Computed values

Zr₂PTe₂ (space group R3̄m) by r2SCAN+rVV10 → per-atom electron population of the occupied Te(5p) states 4.3, occupied Te 5p band center relative to the Fermi level -2.51 eV
Cu₂ZnGeTe₂S₂ (space group C2) by r2SCAN meta-GGA → electron density-of-states effective mass 0.19 m₀, effective DOS Nc (T = 300 K) 2.1e+18 per cm³, spacing of the two lowest CBs 1.26 eV, hole effective mass 0.81 m₀, DOS effective mass m*_DOS (holes) 1.5 m₀, effective density of states for holes at T = 300 K 4.7e+19 per cm³
BaCuAl (space group Pnma) by r2SCAN meta-GGA → orbital-resolved DOS at EF for Ba 5d (eV⁻¹ per Ba atom) 0.27, orbital-resolved DOS at EF for Cu 3d (eV⁻¹ per Cu atom) 0.031, orbital-resolved DOS at EF for Al 3p (eV⁻¹ per Al atom) 0.14
NbNiRhIn (space group F4̄3m) by r2SCAN meta-GGA → magnetisation μ0M 0.18 T, spin polarization at the Fermi level -57 %
ScPd₁₄In (space group P4/mmm) by r2SCAN meta-GGA → distance between nearest palladium atoms 2.78 Å, Pd–In nearest-neighbor distance 2.79 Å, Sc–Pd nearest-neighbor distance 2.79 Å
CuSbF₇ (space group Imma) by r2SCAN meta-GGA → first-order pressure coefficient of the electronic gap -5.9 meV/GPa, calculated hydrostatic deformation potential of the gap (dE_g/dlnV) 0.06 eV, calculated derivative of the smallest direct gap with respect to ln V 0.14 eV, logarithmic derivative of the magnetic moment with respect to volume -0.02, bulk modulus 9.3 GPa
ZrCo₄Pt (space group F4̄3m) by r2SCAN meta-GGA → ħω_p 3.43 eV, root-mean-square Fermi velocity 2.28 ×10⁵ m/s, product of resistivity and mean free path 13.1 ×10⁻¹⁶ Ω m², current spin polarization 62 %
La2CuZn16 (space group R3m) by r2SCAN meta-GGA → ⟨q_Bader⟩(La) 1.40 e, ⟨q_Bader⟩(Cu) -0.25 e, ⟨q_Bader⟩(Zn) -0.16 e